Calculated properties

MgMn2Si4O12 in C2 by r2SCAN+U => mean net atomic charge of Mg from Bader analysis 1.78 e, mean net atomic charge of Mn from Bader analysis 1.92 e, mean net atomic charge of Si from Bader analysis 3.33 e, mean net atomic charge of O from Bader analysis -1.58 e
La6InSn in P4/mmm by r²SCAN => avg. Im ε_inter for λ from 800 to 2500 nm 44
SrMnF5 in C2/c by r2SCAN+U => E above hull 10 meV atom⁻¹, theoretical density 3.94 g/cm3
KMnCl4 in C2/c by r2SCAN+U+rVV10 => me* (14° from a*) 3.9 m₀, electron m* at 14° relative to the c axis 20 m₀
C4H5N3O2 in P21/c by r2SCAN+rVV10 => effective mass of holes in the a direction 2.9 m₀, hole effective mass along [010] 36 m₀
Zr2Cr3Si4 in P21/c by r²SCAN => zirconium 4d occupation number per atom 3.3, occupied Zr 4d band center relative to the Fermi level -2.78 eV, chromium 3d occupation number per atom 5.3, occupied Cr 3d band center relative to the Fermi level -2.06 eV, silicon 3p occupation number per atom 2.9, occupied Si 3p band center relative to the Fermi level -3.79 eV
La2NCl2F in Ibam by r²SCAN => E above hull 0.0 meV atom⁻¹, cohesive energy 5.65 eV/atom, theoretical density 5.19 g/cm3
FrNaHgSe2 in Cmme by r2SCAN+rVV10 => mean atomic volume 33.2 A^3/atom